Simulation summary

HISS + one-dimensional multiphonon theory with HSE06 coupling predicts that the complex formed by a silicon-on-carbon antisite defect and the hydrogen interstitial in 4H-SiC in P6$_3$mc (quasi-cubic (k) C site, total magnetic moment 1 μB for q = 0 and 0 μB for q = -1, metastable configuration for q = 0) (remark: one charge is never the lowest (negative U); from an extrapolated curve; other routes probably dominate; such values missed their lab check badly, and real capture can be far faster) has a direct multiphonon capture cross-section at 300 K (hole capture at charge -1) of 4.1e-22 cm².